{"formula": "Hf2ZrSe3Te3", "sg": "P31m", "xc": "HISS+SOC", "remark": "doubtful: it includes the strain energy of another functional's geometry", "mixing energy relative to ZrSeTe and HfSeTe in the P3m1 structure [meV/atom]": -0.076}